Calculated properties

Task: estimate the DFT-r2SCAN result for diffusion of interstitial cobalt in rutile stannic oxide (+2 charge state, unpaired electrons: 3).
Answer: E_m along [0 0 1] 0.22 eV and 3D migration energy E_m (upper bound) 1.68 eV

Q: What does CCSD(T) embedded in RPA+ give for diffusion of interstitial nitrogen in zinc-blende ZnTe (neutral, unpaired electrons: 1) (remark: The search reached its limit of time before it had tried every likely hop, so a lower path is likelier than usual; The region's orbitals weren't clearly set apart from the rest in both structures, so the two regions may not be alike; this method missed its lab check)?
A: The activation energy for 3D migration is 0.83 eV.

Task: estimate the DFT-HSE06 result for N migration by the vacancy mechanism in Al2O3 (space group R-3c) (corundum, on O's site, paired with a vacancy of O, charge +1).
Answer: migration barrier for 3D diffusion 2.57 eV and highest saddle-point energy for solute jumps 1.74 eV

Task: estimate the DFT-HSE06 result for diffusion of interstitial bromine in rhombohedral yttrium oxyfluoride (-1 charge state) (remark: In r2SCAN a form with the displaced host atom further from the guest, or the host further rearranged, lies up to 0.3 eV below the lowest compact form).
Answer: (0 0 1) in-plane migration barrier 1.03 eV

Task: estimate the DFT-HSE06 result for diffusion of interstitial boron in orthorhombic yttrium trifluoride (-1 charge state, unpaired electrons: 2) (remark: In HSE06 the form with 0 unpaired electrons is 0.13 eV lower, and its own barrier is 1.29 eV; this method missed its lab check).
Answer: activation energy for migration in the (1 0 0) plane 1.15 eV

Q: What does DFT-r2SCAN give for diffusion of interstitial molybdenum in hexagonal boron nitride (+2 charge state, unpaired electrons: 2)?
A: The (0 0 1) in-plane migration barrier is 1.72 eV.

Q: What does DFT-HSE06 give for diffusion of the Ti(Hf)-V(Hf) complex in monoclinic hafnium dioxide (-4 charge state)?
A: The E_m along [0 0 1] is 2.40 eV and the highest saddle-point energy for solute jumps is 2.40 eV.

Q: What does r²SCAN on a learned potential's paths give for nickel diffusion via vacancies in Ni3Cu (space group No. 221) (path: the easiest)?
A: The migration barrier E_m is 1.17 eV.

Q: What does DFT-HSE06 give for diffusion of interstitial calcium in ordered ferroelectric Hf0.5Zr0.5O2 (+2 charge state) (remark: r2SCAN's barrier changed by +0.34 eV from the smaller supercell to the larger, so it may not be converged in the cell's size)?
A: The E_m along [1 0 0] is 2.10 eV.

Task: estimate the RPA+ on r²SCAN's orbitals result for As migration by the vacancy mechanism in SiC (4H, on Si's site, paired with a vacancy of Si, charge -2, unpaired electrons: 1) (remark: The program warned of lost_moment; this method missed its lab check).
Answer: activation energy for migration in the (0 0 1) plane 2.85 eV

Q: What does DFT-HSE06 give for diffusion of interstitial chlorine in bulk 2H-tungsten disulphide (-1 charge state) (remark: r2SCAN's barrier changed by -0.32 eV from the smaller supercell to the larger, so it may not be converged in the cell's size; r2SCAN's value in the smaller cell, where this and the later corrections are taken, differs from the larger cell's by 0.30 eV; this method missed its lab check)?
A: The activation energy for migration in the (0 0 1) plane is 1.51 eV.

Q: What does DFT-r2SCAN give for diffusion of interstitial silver in α-quartz silicon dioxide (neutral, unpaired electrons: 1) (remark: The lowest form's or the saddle's largest moves, in the smaller cell and then in HSE06, add up to over 0.8 Å, so HSE06's value is less sure)?
A: The E_m along [0 0 1] is 0.09 eV and the 3D migration energy E_m (upper bound) is 0.88 eV.

Q: What does DFT-r2SCAN give for Mo migration by the interstitial mechanism in Si (diamond-cubic, charge 0) (remark: At the highest saddle the closed shell isn't the lowest electronic state; If the spin changes on the way, to 2 unpaired electrons, the barrier in r2SCAN could be as low as 2.26 eV; If the spin changes on the way, to 2 unpaired electrons, the barrier in HSE06 could be as low as 2.20 eV; If the spin changes on the way, to 4 unpaired electrons, the barrier in r2SCAN in the smaller cell could be as low as 2.32 eV)?
A: The activation energy for 3D migration is 2.60 eV.

Task: estimate the DFT-r2SCAN result for diffusion of interstitial fluorine in bulk 2H-tungsten diselenide (-1 charge state) (remark: r2SCAN's barrier changed by -0.10 eV from the smaller supercell to the larger, so it may not be converged in the cell's size).
Answer: (0 0 1) in-plane migration barrier 1.36 eV and 3D migration energy E_m (upper bound) 3.80 eV

Task: estimate the r²SCAN+rVV10 on a learned potential's paths result for diffusion of interstitial potassium in Fr2KI3 (space group No. 164) (ion charge: 1, path: the easiest).
Answer: migration barrier E_m 0.23 eV

Q: What does RPA+ on r²SCAN's orbitals give for diffusion of interstitial lanthanum in ordered zinc-blende In0.5Ga0.5As (+3 charge state)?
A: The activation energy for migration in the (0 0 1) plane is 0.78 eV.